Simulation summary

the gas-phase reaction BCl3 + NH3 → BCl2(NH2) + HCl was studied in PBE0-D3(BJ) (remark: not checked against measurements; the barrier from the reactants' complex may be much higher), where its one-step activation enthalpy at 298 K relative to the separated reactants equals 5.8 kJ/mol and its ΔS^‡ of the elementary step at 298 K and 1 bar, vs. separated reactants equals -140 J/(mol K). Within CCSD(T)//PBE0-D3(BJ), the gas-phase reaction SiF3(NHMe) → SiHF3 + HN=CH2 (remark: not checked against measurements) is found to have an enthalpy of activation, ΔH‡, at T = 298 K for one step of 348.7 kJ/mol. Within PBE0-D3(BJ), the gas-phase reaction Ir(acac)(cod) → Ir(CH3)(cod) + CH3C(O)CHCO (acac: acetylacetonate, cod: 1,5-cyclooctadiene) (remark: the same calculation in ωB97M-V missed its lab check on main-group barriers; the saddle lies below the separated products; a bond opens before this saddle, over an unknown barrier) is found to have a ΔH‡ at 298 K for one step of 171.2 kJ/mol and a single-step activation entropy at 298 K and 1 bar of -10 J/(mol K). the gas-phase protolysis Ni(CH2CHCH2)Cp + CH3OH → Ni(CH3O)Cp + CH3CHCH2 was studied in PW6B95-D3(BJ)//ωB97X-D3(BJ) (remark: the same calculation in ωB97M-V missed its lab check on activation energies), where its Δ‡H at 298 K (triplet PES, referenced to separated reactants) equals 61.6 kJ/mol.